crystal  symmetry  case  functional  mean nearest-neighbour (NN) spacing [Å]  slab thickness between the outermost nuclei [Å]  minimum nearest-neighbour distance [Å]
LaAgZnAs2  P3m1  (11-20) surface, 4.3 Å film  DFT (PBEsol)  2.597  2.546  2.452